Formula, Symmetry, Case, Method, Remark, Result
amorphous ternary oxide containing indium and gallium in a mole ratio of 3 to 1, -, "O atom (bonded to 1 In and 2 Ga at 1.84 to 2.29 Å), quenched, defect-free, sample ID 4", HSE06 on r2SCAN geometries, such values missed their lab check; a learned potential made the glass, ¹⁷O quadrupole coupling constant (C_Q) 5.96 MHz
gas-phase DEA reaction CHClI2 + e⁻ → CClI2⁻ + H, -, -, PBE0-D3(BJ)//ωB97X-D3(BJ), not checked against measurements, thermochemical onset at 0 K 1.52 eV
aqueous Ge-Si oxidation by CH3CO3H (SiGe cluster model: Ge(SiH3)2F-SiH3), -, "reactants plus 3 explicit H2O, etchant conc. 1 M, multistep oxidative route", ωB97M-V/SMD//B3LYP-D4, this method missed its lab check; the change with temperature is unreliable; ωB97M-V's barriers for Ge and SiGe are far above those from measured etch rates, ΔG‡ at 80 °C (maximum rise in G from the reactants or any prior minimum) 95.8 kJ mol⁻¹; log10 of the Eyring rate constant per bond (s⁻¹) at 80 °C and 1 M etchant -1.3
O_i near the a-Al2O3/a-InGa3Zn2O8 interface, -, "2.9 Å deep in the amorphous Al2O3 measured from interface #2, number of Al bonds 4 for charge +2 e and 3 for charge -2 e", TASK, one site in one model; the defect moves or rebonds away from this site; the same calculation in HSE06 missed its lab check, effective correlation energy U_eff at charge state +1 -0.56 eV
an O vacancy with added F near the interface of amorphous SiO2 on amorphous InGaZnO4, -, 1.3 Å into the amorphous InGaZnO4 from interface 1, r2SCAN, one site in one model; a lower structure may be missing; not checked against measurements, "DFT reaction energy of passivation against F2 molecules, E_F at mid-gap in amorphous InGaZnO4 (negative values exothermic) -3.48 eV; passivation reaction energy with HF as source and 1/2 H2 as by-product, E_F at mid-gap of amorphous InGaZnO4 (negative if exothermic) -0.66 eV"
H interstitial in an amorphous In-Zn mixed oxide (In:Zn = 1:2 by moles of metal), -, "156-atom model no. 3, E_F = E_CBM, chemical potential from ½H2", r2SCAN, "a learned potential made the glass; the activation energy is too high, to judge by measurements", "formation plus migration energy for long-range diffusion, from the lowest-energy site, charge state +1 -0.06 eV"
isolated neutral Ni–La diatomic system, -, "lowest electronic state found, relative to the separated-atom limit", scalar-relativistic PBE0, not checked against measurements, interaction energy at a separation of 0.3 Å 9452.4 eV; interaction energy at a separation of 0.35 Å 6343.8 eV; interaction energy at a separation of 0.4 Å 4434.2 eV; interaction energy at a separation of 0.45 Å 3110.1 eV; interaction energy at a separation of 0.5 Å 2215.5 eV; interaction energy at a separation of 0.6 Å 1210.4 eV
AuAl, P21/m, "0.2 at.% excess Al, cell with β = 92°", r2SCAN + transition-state theory with r2SCAN vibrations, this method missed its lab check on diffusion in compounds; a lower path may exist, "Arrhenius activation energy at 300 °C of the net-transport (not tracer) diffusivity of Au (across (001)) 1.63 eV; log10 of the net-transport (not tracer) diffusivity of Au in cm²/s at 100 °C (across (001)) -24.4; log10 of the net-transport (not tracer) diffusivity of Au in cm²/s at 300 °C (across (001)) -16.9; log10 of the net-transport (not tracer) diffusivity of Au in cm²/s at 400 °C (across (001)) -14.7; D_0 (Au, net transport, ⊥ (001)) 0.003 cm²/s; activation volume of the net-transport (not tracer) diffusivity of Au (across (001)) 0.84 atomic volumes"
TiF4 on an a-Al2O3 surface with an OH density of 7.2 nm⁻², -, 0.90 intact molecules per nm², ωB97M-V//r2SCAN+rVV10, "not checked against measurements; partly dissociated, with a bond stretched by over 18%; one small patch, and a learned potential made the glass; the surface is metastable, as it has a lower form; a bond of the surface opens", "electronic adsorption energy ΔE_ads, exothermic negative -1.78 eV"
amorphous HfO2 with 6.7 OH per nm², -, "(cyclopentadienyl)tris(dimethylamido)hafnium adsorbed on a full inhibitor layer of methanesulfonic acid (bound by MeSO3H + OH* → CH3SO3* + H2O; 4.2 per nm²), 1.19 nm² cell", ωB97M-V//r2SCAN+rVV10, not checked against measurements; one patch of a glass that a learned potential made, "molecular adsorption energy, E(surface + molecule) − E(surface) − E(molecule) -0.89 eV"
vacuum-separated Hf0.5Zr0.5O2 (100) slab containing 6 cation layers and constructed from the monoclinic structure (space group P21/c), -, "clean slab, biaxial strain ε = +1.5%, Hf planes alternating with Zr planes", r2SCAN+rVV10, not checked against measurements, "E_surf (mean of both faces, relative to the equally strained crystal) 2.0 J m-2; formation energy from unstrained monoclinic (P21/c) bulk 607.7 meV per cation; E_bulk(parent crystal, same strain) − E_bulk(monoclinic P21/c, unstrained) 19.0 meV per cation; abs(E_vac(top face) − E_vac(bottom face)) 0.00 eV"
gaseous Se(iPr)Cl⁺, -, "doublet, cation of: chloro(isopropyl)selenium", ωB97X-D3(BJ), -, Se Hirshfeld charge 0.56 e; Hirshfeld charge q(iPr) 0.27 e; Cl Hirshfeld charge 0.16 e; Hirshfeld atomic spin population of selenium 0.74; Hirshfeld spin population on the isopropyl ligand 0.07; Hirshfeld atomic spin population of chlorine 0.18
SiGe (F-43m) at 6.25% N occupancy of the Si site (1.5×10²¹ N atoms per cm³), -, "non-SOC calculation, ordered alloy host at its undoped r2SCAN lattice constants, periodic neutral impurity array", TASK on r2SCAN geometries, not checked against measurements, CBM-referenced L-valley energy of the dopant-free host 0.541 eV
amorphous InGaZnO4 of low density (5.53 g/cm³), -, "In atom (with a share of the trapped electrons; neighbours O at 2.07, 2.28, 2.29 and 2.37 Å; nearest metal Zn at 2.73 Å; 2.83 Å from the defect) at interstitial H (charge -1; as a hydroxyl; nearest metals Zn at 2.4 Å, Ga at 2.4 Å, Ga at 2.5 Å, Ga at 2.6 Å and In at 2.7 Å)", LAK on r2SCAN geometries, "such values missed their lab check, which had only other elements; a learned potential made the glass; metals trap two of the electrons, and in HSE06 such forms are almost never as stable as charge +1; includes a lasting rearrangement of the glass", ¹¹⁵In quadrupolar coupling constant C_Q -343 MHz; η (EFG) 0.20
otherwise hydrogen-covered 4H-SiC(0001), -, "reaction SiHCl(g) → SiHCl* (addition to dangling bonds; the Si atom bridges the two sites) at two neighbouring top atoms (bare Si and bare Si), slab model with a 0.98 nm² lateral cell", HSE06-D3(BJ)//r2SCAN+rVV10, not checked against measurements; its electronic state is in doubt, reaction energy from separated reactants to product -4.16 eV
loss of CO from SnH2(CO) to give SnH2 in the gas phase, -, -, PBE0-D3(BJ)//ωB97X-D3(BJ), not checked against measurements, BDE(0 K) 0.54 eV
freestanding (112)-oriented tetragonal ZrO2 (P42/nmc) thin film with a thickness of 8 cation layers, -, "indexed with a = 3.6 Å, b = 3.6 Å, c = 5.2 Å, coverage of 4 H2O per 37 Å² on each surface", r2SCAN+rVV10, not checked against measurements; it may have no barrier to the lower form; only metastable, "surface stress f_xx (x along the 5.08 Å cell edge, tensile > 0) 1.38 N/m; surface stress τ transverse to the 5.08 Å unit-cell edge (τ > 0 tensile) 0.84 N/m; unsigned shear surface stress along the cell's 5.08 Å side 0.00 N/m"
Mo(110) with half a monolayer of O adsorbed at three-fold hollows in a (2×1) pattern, -, "O atom (bonded to C, and to 2 Mo of the surface) of intact adsorbed RuCpEt(CO)2, areal coverage of 0.89 per square nanometer", RPBE ΔSCF on r2SCAN+rVV10 geometries, not checked against measurements, "core-level O 1s binding-energy shift (relative to O bonded to C in gaseous RuCpEt(CO)2, after adding the adsorbate-free surface's work function) -2.07 eV"
the Σ5 (430)/(100)[001] asymmetric tilt grain boundary in CsCl-type RuAl, -, -, PBEsol, not checked against measurements; may depend on the cell's size, E_GB 1.436 J m-2
gaseous IrOCl2, -, name: dichlorooxoiridium, ωB97M-V//ωB97X-D3(BJ), "not checked against measurements; unsure, as CCSD(T) disagrees", first vertical ionization energy 10.02 eV
H2O adsorbate on a clean ZrN(100) substrate, -, 0.73 intact molecules per nm², r2SCAN+rVV10, the program warned about an electronic state, shortest adsorbate–surface O–Zr distance 2.42 Å; largest change in oxygen-hydrogen bond length on adsorption 0.010 Å
TiSi2, Fddd, "vacancy-mediated Ga diffusion, Si-site substitutional–vacancy pair, vacancy also on the Si site, a shortest and c longest axis", r2SCAN, this method missed its lab check, activation energy of diffusion at a fixed vacancy concentration 0.52 eV
rutile TiO2 with 1.7 substitutions per nm² (2 F for one O) on its originally clean (110) facet, -, "periodic surface cell, 1.15 nm² in area", RPBE//r2SCAN+rVV10, "a rebuilt layer, which a real surface needn't reach; sensitive to the slab's thickness", surface-modification-induced change in vacuum level relative to the electrostatic potential at the slab center 0.62 eV
clean ruthenium (0001) surface, -, "reaction MoCl5 → MoCl5* (between the inhibitors) at a full inhibitor layer of acetylacetone (enol) (bound by Hacac → C5H7O2* + ½ H2; 2.5 per nm²), in-plane cell area 1.57 nm², pressure of the gas 10 Pa", transition-state theory on optB88-vdW//r2SCAN+rVV10, "not checked against measurements; from a constrained structure, not a true saddle; its electronic state is in doubt; the adsorbed precursor is ionized, so this holds only at about one per cell; the inhibitors move aside, over an unknown barrier; the top may be a constrained point on the way into the layer; with estimated vibrations", "base-10 logarithm of the per-site net rate in s⁻¹ at 250 °C, assuming no competing reactions 4.1; base-10 logarithm of the per-site net rate in s⁻¹ at 400 °C, assuming no competing reactions 4.1; base-10 logarithm of the per-site net rate in s⁻¹ at 550 °C, assuming no competing reactions 4.0"
gaseous Si(NHSiMe3), -, name: (trimethylsilylamido)silicon, ωB97M-V//ωB97X-D3(BJ), -, ground-state multiplicity 2
amorphous 1:2:1 indium-gallium-zinc oxide, -, "O atom (bonded to 2 In and 1 Ga; 1.62 Å from the defect) at an O vacancy holding two H (charge +2; as one H on metal and a hydroxyl; the missing O was bonded to 1 In, 2 Ga and 1 Zn; nearest metals Ga at 1.7 Å, Ga at 2.2 Å, In at 2.4 Å, Zn at 2.5 Å and Zn at 3.6 Å)", r2SCAN, "not checked against measurements; a learned potential made the glass; without the cell's charged background, about 0.2 eV higher per unit of positive charge; with the core hole its sign may differ", "O 1s binding energy shift without final-state effects, relative to the O average in the defect-free film -0.32 eV; initial-state O 1s core-level binding energy shift relative to the same atom in the defect-free structure 0.26 eV"
"adsorbed SOCl2 on the NH-terminated TiN(111) surface, with NH groups occupying all of the next N positions", -, "coverage 1.08 per nm², reacted: split into SOCl (on Ti) and Cl (on Ti), 1 S-Cl bond opened", r2SCAN+rVV10, not checked against measurements; an idealized termination; other products may be lower, "reaction energy for chemisorption from the gas, with reaction at the surface (negative = exothermic) -1.93 eV"
Cl substituting for one Si atom at a depth of 1.4 Å in Si-terminated NiSi2(111), -, optimized geometry has Cl off its nominal site, RPBE on rescaled rev-vdW-DF2 geometries, "the same calculation in rev-vdW-DF2 missed its lab check on pure metals; metastable, as the impurity lies over 1 eV lower away from the site", formation energy of substitutional Cl on the Si site relative to HCl(g) − 1/2 H2(g) and Si(s) 3.41 eV; energy of segregation from the corresponding site 4.6 Å deep to this site (negative if favorable) -0.04 eV
monoclinic (P21/c) ZrO2 with Al on 12.5% of the cation sites and Mo on 6.25% of the cation sites, -, "stress-free, one quasi-random Zr26Al4Mo2O64 cell", HSE06, not checked against measurements; the monoclinic phase is strongly distorted, computed band gap (counting any defect levels) 3.7 eV
the aqueous cleavage of the Si-O bond of Si(CH2SiH3)(OH)2-OSiH3 (a cluster model of a low-k film or a silane's monolayer) by F⁻, -, "3 further explicit waters, etchant at 1 mol/L, associative path", ωB97M-V/SMD//B3LYP-D4, this method missed its lab check, "ΔG_RC relative to isolated reactants (T = 25 °C) 19.7 kJ mol⁻¹; free energy of the Si–F bond-forming transition state TS1 relative to the isolated reactants at 25 °C 42.7 kJ mol⁻¹; Gibbs energy of the addition intermediate at 25 °C measured from the isolated reactants 38.5 kJ mol⁻¹; G_rel(TS2) at 25 °C (Si–O bond rupture, isolated reactants = 0) 64.9 kJ mol⁻¹; Gibbs free energy of the product complex relative to the separated reactants at 25 °C 37.4 kJ mol⁻¹"
amorphous 1:1:2 indium-gallium-zinc oxide, -, "O atom (bonded to 2 In and 2 Zn; 2.65 Å from the defect) at an O vacancy holding two H (charge +2; as one H on metal and a hydroxyl; the missing O was bonded to 1 In and 3 Zn; nearest metals Zn at 2.0 Å, Zn at 2.0 Å, In at 2.1 Å, Zn at 2.4 Å and Zn at 3.6 Å)", HSE06 on r2SCAN geometries, such values missed their lab check; a learned potential made the glass, ¹⁷O quadrupole coupling constant (C_Q) 2.79 MHz
the reaction cyclo[C(CHCH2)CHCHCHCH]* → cyclo[C(CCH2)CHCHCHCH]* + H* on Al/Ir-terminated IrAl(110), -, -, harmonic transition-state theory on r2SCAN+rVV10//rev-vdW-DF2, the same calculation in rev-vdW-DF2 missed its lab check on barriers, log10(k_f/s⁻¹) at 200 °C 3.7; log10(k_f/s⁻¹) at 300 °C 5.4; log10(k_f/s⁻¹) at 400 °C 6.6; base-10 logarithm of the per-site reverse rate constant in s⁻¹ at 300 °C and unit coverages 6.9